Calculated properties

Stillinger-Weber (force field) gives Hg2CdSeTe2 (Cm) a minimum optical phonon frequency ω_min at the Γ point (imaginary modes negative) of 51.44 cm^-1.
PBEsol predicts that Nb2Mn3Sn (R-3m) (in the Nb2Mn3Ge lattice) has a minimum optical phonon frequency ω_min at the Γ point (imaginary modes negative) of 81.59 cm^-1.
r2SCAN+D4 predicts that LaBiAl2O6 (R3) has a formation enthalpy of -3.00 eV atom⁻¹.
PET-MAD-S 1.6 (machine-learned potential) gives CsRbLi2HfSe4 (P2) a Debye temperature ΘD from the average sound velocity of 162.4 K.
HSE12+SOC predicts that La2YGe (P4/mmm) has a N(E) within ~0.2 eV of EF of 0.740 states/eV per atom and an avg. Fermi velocity vF of 4.526 10⁵ m/s.
r2SCAN+rVV10 predicts that AgNiAu3Sn (R3m) (remark: doubtful: the cell and its end members may not have kept one structure) has an enthalpy of mixing ΔH_mix from the F-43m end members AgNi4Sn and AgAu4Sn of 26.36 meV per atom.
PBEsol predicts that Mn3WB8 (Fmmm) has a total magnetic moment per atom of 0.49 Bohr magnetons per atom.
PBEsol gives Y2ZnAl (Amm2) a Hill-averaged Poisson ratio of 0.256, a longitudinal sound velocity vl (polycrystalline) of 4.793 km/s, a transverse sound velocity vt of the polycrystalline aggregate of 2.744 km/s and a Debye temperature ΘD from the average sound velocity of 318.3 K.
LDA predicts that Zr3Pt (Pm-3n) (in the Ti3Pt lattice) has a N(E) within ~0.2 eV of EF of 0.869 states/eV per atom.
PBEsol gives ordered Pd5Mg0.5Zn0.5 (C2/m) a formation enthalpy of -0.27 eV atom⁻¹.
HSE06 gives ordered Sc0.25Ga0.25Al0.5N (Pmm2) (biaxial ε∥ = +1.5%, (001) plane) a calculated energy gap of 3.83 eV.
HSE06 gives BaHgGa2Al (I-4m2) a cell volume per atom of 23.7 Å³ per atom.
r2SCAN predicts that Fe2Ni3 (I4/mmm) has a minimum optical phonon frequency ω_min at the Γ point (imaginary modes negative) of 119.6 cm^-1.
PBEsol gives Ti4CoIrAl4 (P-1) (remark: doubtful: it relaxed to a cell whose proportions differ from the given one's by over 8%) a total magnetic moment per atom of 0.06 Bohr magnetons per atom.
PBEsol predicts that KIrS2 (P-3m1) has a formation enthalpy of -0.77 eV atom⁻¹.
PBEsol gives Sc3CoIn2 (P4/mmm) a total magnetic moment per atom of 0.06 Bohr magnetons per atom.